Calculated properties

SnGeSeTe, sheet, +3% uniaxial strain along a shortest lattice vector by HSE06@PBE (remark: doubtful) → ionisation energy 4.98 eV
MnSb2F12, sheet, +1.5% uniaxial strain in its plane, at right angles to a shortest lattice vector, other dimensions held by DFT-r2SCAN → ionisation energy 8.57 eV
MoS2 (molybdenum disulphide), sheet by HSE06+SOC → ionisation energy 6.29 eV
ScBCO, sheet by DFT-HSE06 (remark: doubtful) → ionisation energy 4.92 eV